First-principles data

At the DFT-HSE06 level, Cd on Ga's site next to Mn on Ga's site in wurtzite GaN (P63mc) (charge +1, spin 1, about Cs symmetry, nucleus: Cd with 4 N at 2.15 to 2.28 Å, part of the defect, 3.24 Å from the atom with the most spin) (remark: the isotropic part lacks core polarization) shows a ¹¹¹Cd principal hyperfine coupling of smallest magnitude of -28.5 MHz, a cadmium-111 principal hyperfine constant of middle magnitude of -28.9 MHz and a largest-magnitude eigenvalue of the ¹¹¹Cd hyperfine tensor A of -32.6 MHz.